Simulation summary

rev-vdW-DF2 run on Hf2BCl2 in R-3m, no. 166 finished: volume per atom = 19 Å³ per atom
VASP (PBE+U) run on Li–O in 10 nm of Ga17In19N36 finished: energy of the defect level above the VB edge = 0.6689 eV, electron capture barrier height = 0.0455 eV, log10 of the nonradiative SRH lifetime = -9.22 s, log₁₀ η_IQE (J = 10 A/cm²) = -2.24 %
HSE06+D3 run on thallium oxychloride in Pmmn, no. 59 finished: ΔEf = -0.7 eV atom⁻¹
r²SCAN+U run on CsRbCo2O4 in I-4 finished: ρ_calc = 4.84 g/cm3, formation energy with respect to competing phases = 19 meV atom⁻¹
r²SCAN run on YRuSi (yttrium ruthenium silicide) in P4/nmm, no. 129 finished: ΔEf = -0.9 eV atom⁻¹
r²SCAN run on Pd-Zr-Al compound Pd2ZrAl in P6_3/mmc, no. 194 finished: ρ_calc = 8.11 g/cm3, formation energy with respect to competing phases = 25 meV atom⁻¹, cohesive energy (E_coh) = 5.20 eV atom⁻¹, DOS at the Fermi level = 0.76 per eV per atom
VASP (PBE) run on cation-first InP/Ga3InAs4 at +0.5% strain with Se–Zn pairs (remark: positive if it keeps its carrier in the second material) finished: valence band edge offset = -0.254 eV, ΔEc = 0.914 eV
B3LYP-D3(BJ) run on HF + CF₃COOH (T = 200 °C, p = 10000 Pa) (remark: the pressure is the additive's, beside 1,000 Pa of HF) finished: transition-state energy with the helper on nitride = -0.45 eV
VASP (PBEsol) run on L1_2-type compound Rh3Ta at a richness in tantalum of 0.1 finished: relative surface area of the dominant facets = 40.8 %, mean work function = 4.83 eV, facet-to-facet variation in work function = 327 meV
VASP (PBE) run on ⅔ H + ⅓ OH on Si(111) at −2% strain (remark: counted from the hydrogen-terminated face) finished: induced surface stress Δσs = 0.0445 N/m
r²SCAN+rVV10 run on B1 zirconium nitride finished: ΔEf = -2.0 eV atom⁻¹; vs lab value: formation enthalpy = -365.5 kJ/mol, or -1.894 eV/atom (298 K)
HSE run on PtSeS in P6_3mc, no. 186 finished: computed band gap Eg = 1.0 eV
r²SCAN+rVV10 run on SbTe3 in R-3m finished: volume per atom = 31 Å³ per atom
GGA-PBEsol run on Al3GaAsSb3-on-In2PAs stack (In2PAs strain +0.3%, cation-first sequence) finished: strain magnitude in the barrier = 0.452 %
r²SCAN run on Cl|Si1Ge4Si1|CCH at +2% strain with 24.5×10¹² holes per cm² finished: Stark contribution to the band-gap shift = -93 meV, gate bias = -2.89 V, capacitance equivalent thickness = 1.66 nm
Our DFT code (rVV10) run on Mg(pyrazine)2SiF6 at +1.5% strain finished: free diameter of the channel bottleneck = 3.68 angstrom, magnitude of the CO2 adsorption energy = 48.0 kJ mol⁻¹, magnitude of the C2H2 adsorption energy = 53.2 kJ mol⁻¹